Simulation summary

sX-LDA gives Mg2CdZnO4 in P-4m2 a calculated band gap of 2.78 eV.

optB88-vdW predicts that tetragonal HfZrIn in P4/nmm has a volume of 23.1 Å³/atom.

AM05 gives TiAl3-type Pd$_{3}$In (under 7.5 GPa) a density of states within about 0.2 eV of the Fermi level of 0.421 states/eV per atom and a mean Fermi velocity of 6.215 10⁵ m/s.

PBEsol predicts that tetragonal Hf$_{4}$RhZn in P4/mmm has an elastic constant C33 of 164.3 GPa, an elastic constant C44 of 86.16 GPa, a Drude plasma energy (mean over directions) of 4.023 eV, a Drude plasma energy (in the basal plane) of 4.427 eV, a Drude plasma energy (along c) of 3.058 eV and a resistivity times mean free path, ρλ (mean over directions) of 13.87 10⁻¹⁶ Ω m².